Relaxed structures from a DFT study of C on O's site next to Ti on Zr's site in ZrO2 (P21/c); on the O site with 3 Zr at a mean 2.09 Å

They can include metastable forms, forms that only their symmetry keeps from distorting, and reference structures, such as a clean host or a free molecule. Many lattices were held, and may come from another functional. Learned potentials proposed many of the starting structures, and made any amorphous part.

A supercell with the defect (1 C, 95 O, 1 Ti and 47 Zr atoms, charge +1, net moment 1 μB), relaxed in HSE06:
144
Lattice="-4.2917 -10.4497 -5.2508 4.2917 -10.4497 5.2508 -11.1685 5.2249 5.2802" pbc="T T T"
Zr -3.362 -10.213 -3.727
O -4.967 -9.13 -2.751
O -4.513 -11.759 -2.536
O -4.49 -6.578 -2.482
O -7.725 -9.611 -1.91
O -2.624 -14.795 -1.823
O -2.629 -9.567 -1.816
O -2.653 -4.342 -1.72
Zr -6.037 -10.7 -1.493
Zr -6.027 -5.441 -1.507
Zr -3.802 -13.289 -1.097
Zr -8.952 -8.082 -1.106
Zr -3.812 -8.066 -1.091
O -2.113 -17.402 -0.777
O -7.266 -12.15 -0.761
O -2.102 -12.173 -0.8
O -7.247 -6.961 -0.8
O -2.092 -6.974 -0.804
O -12.402 -6.947 -0.775
O -0.209 -19.639 -0.123
O -5.378 -14.408 -0.127
O -0.229 -14.407 -0.117
O -10.524 -9.189 -0.11
O -5.382 -9.227 -0.121
O -0.238 -9.168 -0.121
O -10.526 -3.964 -0.1
O -0.234 -3.959 -0.116
O -5.182 -3.957 -0.046
O -4.919 -11.735 0.124
O -10.06 -6.513 0.134
O -4.947 -6.515 0.145
O -3.045 -13.965 0.793
O -8.185 -8.777 0.762
O -3.079 -8.69 0.835
O -13.35 -3.489 0.83
O -8.175 -3.536 0.799
Zr -1.34 -18.083 1.105
Zr -6.494 -12.849 1.122
Zr -1.334 -12.849 1.096
Zr -11.638 -7.62 1.118
Zr -6.516 -7.63 1.102
Zr -1.342 -7.605 1.095
Zr -11.642 -2.377 1.131
Zr -6.502 -2.386 1.113
Ti -1.041 -2.384 1.137
O -3.052 -2.828 1.158
Zr -4.227 -15.465 1.54
Zr 0.901 -15.456 1.549
Zr -4.249 -10.233 1.542
Zr 0.916 -10.216 1.513
Zr -9.403 -5.014 1.541
Zr 0.915 -5.004 1.52
Zr -4.319 0.228 1.506
Zr -9.404 -10.239 1.552
Zr -4.314 -5.065 1.617
O -2.5 -5.971 1.746
C -2.764 -1.579 1.655
O -2.525 -11.335 1.827
O -7.696 -0.895 1.834
O -2.522 -16.589 1.856
O -7.689 -11.356 1.863
O -12.826 -6.117 1.859
O -7.686 -6.14 1.856
O -5.787 -14.337 2.516
O -0.657 -14.321 2.521
O -10.965 -9.112 2.528
O -5.809 -9.084 2.519
O -0.662 -9.1 2.502
O -10.963 -3.881 2.526
O -5.841 -3.876 2.536
O -0.62 -3.816 2.485
O -5.819 1.349 2.517
O -0.185 -11.79 2.746
O -0.231 -6.558 2.745
O -5.334 -6.531 2.749
O -5.349 -17.026 2.758
O -10.51 -11.789 2.784
O -5.354 -11.79 2.758
O -10.501 -6.572 2.77
O -10.512 -1.337 2.769
O -5.399 -1.341 2.764
O -8.622 -14.773 3.442
O -3.447 -14.786 3.437
O -3.499 -9.569 3.441
O 1.67 -9.558 3.408
O -8.627 -9.542 3.433
O -8.643 -4.333 3.44
O -3.507 -4.343 3.444
O -8.639 0.898 3.428
Zr -6.917 -15.905 3.745
Zr -6.924 -10.672 3.746
Zr -1.787 -10.661 3.719
Zr -1.766 -5.417 3.727
Zr -12.079 -10.678 3.764
Zr -12.069 -5.448 3.752
Zr -6.949 -5.438 3.762
Zr -12.081 -0.211 3.771
Zr -6.944 -0.224 3.75
Zr 0.53 -13.177 4.139
Zr 0.473 -8.065 4.148
Zr -9.821 -13.282 4.177
Zr -4.671 -13.294 4.163
Zr -9.833 -8.063 4.181
Zr -4.678 -8.058 4.177
Zr -9.839 -2.826 4.171
Zr -4.691 -2.822 4.173
Zr -9.832 2.387 4.17
O 2.295 -12.219 4.417
O -2.952 -6.935 4.427
O -8.119 -12.153 4.493
O -2.959 -12.189 4.456
O -8.121 -6.948 4.487
O -8.126 -1.714 4.481
O -1.109 -9.16 5.128
O -6.244 -9.182 5.153
O -6.247 -3.955 5.153
O -0.675 -11.685 5.338
O -10.95 -11.718 5.422
O -5.779 -11.725 5.39
O -10.946 -6.489 5.397
O -5.787 -6.494 5.387
O -0.624 -6.494 5.383
O -10.94 -1.268 5.4
O -5.793 -1.278 5.4
O -10.892 3.941 5.435
O 1.271 -8.825 6.022
O -9.082 -8.724 6.103
O -3.912 -8.72 6.05
O -9.067 -3.503 6.061
O -3.912 -3.506 6.059
O -9.058 1.709 6.065
Zr -7.358 -7.613 6.384
Zr -2.203 -7.597 6.354
Zr -7.356 -2.394 6.382
Zr -5.115 -10.225 6.792
Zr -5.109 -5 6.798
O -8.552 -11.32 7.125
O -8.537 -6.099 7.093
O -3.388 -6.11 7.09
O -8.552 -0.905 7.121
O -6.682 -9.105 7.784
O -6.663 -3.874 7.778
O -6.21 -6.563 8.027
Zr -7.783 -5.45 9.007
